* HfO2(-111) (monoclinic, chlorinated, terminal Cl 2.3/nm², bridging Cl 6.9/nm²), reaction Cl* + Hf(MeCp)2Me(OMe) → OMe* + Hf(MeCp)2MeCl (Hf(MeCp)2Me(OMe) = methoxo(methyl)bis(methylcyclopentadienyl)hafnium), slab cell with a surface area of 1.31 nm²: ωB97M-V//r2SCAN+rVV10 (remark: not checked against measurements; includes the strain of a crowded layer) reaction energy (from the separated reactants to the adsorbed products) -1.08 eV, reaction energy (from the separated reactants to the separated products) -0.35 eV, desorption energy of the gaseous product 0.74 eV
* amorphous SiO2 surface bearing 4.1 OH groups per nm², trimethylgallium adsorbed on a full inhibitor layer of (dimethylamino)trimethylsilane (bound by SiMe3(NMe2) + H* → SiC3H9* + C2H7N; 2.8 per nm²), slab cell with a surface area of 1.45 nm²: transition-state theory on optB88-vdW//r2SCAN+rVV10 (remark: not checked against measurements; one patch of a glass that a learned potential made; the slab has a lower form; with estimated vibrations) Arrhenius activation energy of molecular desorption (250 °C) 0.57 eV, log10 of the rate constant of molecular desorption in s⁻¹ (150 °C) 9.3, log10 of the rate constant of molecular desorption in s⁻¹ (250 °C) 10.6, log10 of the rate constant of molecular desorption in s⁻¹ (350 °C) 11.5
* bare ruthenium(0001), reaction Hf(NMe2)4 → Hf(NMe2)3* + NMe2* (Hf(NMe2)4 = tetrakis(dimethylamido)hafnium) at a full inhibitor layer of pentanenitrile (bound by BuCN → C5H8N* + ½ H2; 2.5 per nm²), 10 Pa gas pressure, 1.57 nm² cell: transition-state theory on rev-vdW-DF2//r2SCAN+rVV10 (remark: not checked against measurements; an unconfirmed saddle; the inhibitors move aside, over an unknown barrier; with estimated vibrations) log10 of the rate constant of the reaction from the adsorbed state in s⁻¹ (250 °C) -5.0
* bare molybdenum(110), reaction MoCl5 → MoCl5* (between the inhibitors) at a full inhibitor layer of hexanethiol (bound by HexSH → C6H13S* + ½ H2; 5.9 per nm²), less one molecule per cell,, 10 Pa gas pressure, 1.54 nm² cell: transition-state theory on rev-vdW-DF2//r2SCAN+rVV10 (remark: not checked against measurements; from a constrained structure, not a true saddle; its electronic state is in doubt; the adsorbed precursor is ionized, so this holds only at about one per cell; the inhibitors move aside, over an unknown barrier; the reference layer relaxed to a lower form; the top may be a constrained point on the way into the layer; with estimated vibrations) log10 of the net rate per site in s⁻¹, ignoring competing reactions (250 °C) 3.8, log10 of the net rate per site in s⁻¹, ignoring competing reactions (400 °C) 3.0, log10 of the net rate per site in s⁻¹, ignoring competing reactions (550 °C) 2.4